Computed values

Calculations on NiCr2O7 (nickel(II) dichromate) (No. 63) with r2SCAN+U yield a density of 2.88 g/cm^3 and a formation energy with respect to competing phases of 22 meV per atom.

With DFT-r2SCAN, we obtain for AgCu2TaTe4 (No. 111) a density of 6.72 g/cm^3, a formation energy with respect to competing phases of -5 meV per atom and a cohesion energy of 3.78 eV atom⁻¹.

Calculations on CaSb2Te4 (No. 166) with r2SCAN+rVV10 yield a density of 5.70 g/cm^3, a formation energy with respect to competing phases of 42 meV per atom and a cohesion energy of 3.13 eV atom⁻¹.

With DFT-r2SCAN, we obtain for Cu2SnO3 (No. 2) a density of 6.03 g/cm^3, a formation energy with respect to competing phases of 132 meV per atom and a cohesion energy of 4.32 eV atom⁻¹.

With DFT-r2SCAN, we obtain for PdCuBe4 (F-43m) a density of 6.08 g/cm^3, a formation energy with respect to competing phases of -6 meV per atom, a cohesion energy of 4.17 eV atom⁻¹ and an electronic DOS g(E_F) of 0.23 per eV per atom.

When RhPS (pyrite type) is measured, the density is 6.14 g/cm³ (298 K, X-ray density). With r2SCAN+rVV10, we obtain for RhPS (No. 146) a density of 6.11 g/cm^3, a formation energy with respect to competing phases of -216 meV per atom and a cohesion energy of 5.03 eV atom⁻¹.

Calculations on Sr3NdF9 (No. 99) with DFT-r2SCAN yield a density of 4.97 g/cm^3 and a formation energy with respect to competing phases of 71 meV per atom.

Calculations on DyNiGa4 (Cmcm) with DFT-r2SCAN yield a density of 8.29 g/cm^3, a formation energy with respect to competing phases of 0 meV per atom and an electronic DOS g(E_F) of 0.29 per eV per atom.

With DFT-r2SCAN, we obtain for LuBi3O6 (No. 13) a density of 8.81 g/cm^3, a formation energy with respect to competing phases of 30 meV per atom and a cohesion energy of 4.72 eV atom⁻¹.

Calculations on CaHfZrN3 (P3m1) with DFT-r2SCAN yield a density of 7.70 g/cm^3, a formation energy with respect to competing phases of 12 meV per atom, a cohesion energy of 6.60 eV atom⁻¹ and an electronic DOS g(E_F) of 0.18 per eV per atom.

Calculations on Pd3P2Se6S2 (No. 164) with r2SCAN+rVV10 yield a density of 4.69 g/cm^3, a formation energy with respect to competing phases of 13 meV per atom and a cohesion energy of 3.59 eV atom⁻¹.

Calculations on Rh2Sb (Pnma) with DFT-r2SCAN yield a density of 11.26 g/cm^3, a formation energy with respect to competing phases of 6 meV per atom, a cohesion energy of 4.82 eV atom⁻¹ and an electronic DOS g(E_F) of 0.61 per eV per atom.